DFT results

crystal; symmetry; system; functional; remark; site spin magnetisation (Voronoi-cell integration) [electrons]
polar orthorhombic hafnia; Pca21, No. 29; hafnium-site tungsten, charge -3, spin 1/2, about C1 symmetry, nucleus: Hf with 7 O at 2.05 to 2.25 Å, 3.62 Å from the atom with the most spin; r²SCAN on HSE06 geometries; the electron may be partly the host's own; 0.008